Crystal & Symmetry & Method & Remark & Energy of mixing from Cu2O and Ag2O in the Pn-3m structure [meV/atom] \\
\hline
rhombohedral Cu$_3$AgO$_2$ & R$\bar{3}$m, rhombohedral & RPBE & doubtful: it includes the strain energy of another functional's geometry & -6.070 \\